Computed values

chalcopyrite LiInTe2 in I-42d by DD-r2SCANH with spin-orbit coupling → calculated energy band gap 2.45 eV [expt.: band gap = 1.5 eV (tetragonal, direct)]
Kurrol's salt (sodium metaphosphate) in P21/c by r2SCAN+rVV10 → calculated energy band gap 5.90 eV